First-principles data

* nitrided SiO2 on Si(001), Si atom (bonded to 3 O at 1.60 to 1.63 Å and 1 S at 2.10 Å; bonded to the added S; 2.2 Å into the amorphous SiO2 from the interface) at an N dangling bond (backed by two Si) with S in place of the N (charge 0; 2.1 Å into the amorphous SiO2 from the interface) in a stack: r²SCAN ΔSCF on HSE06 geometries (remark: atoms' shifts narrowly missed their lab check; one small model of the interface; the frozen core made Si's shifts 12% too large in test molecules) ΔBE (Si 2p, same atom, with defect minus without) 0.06 eV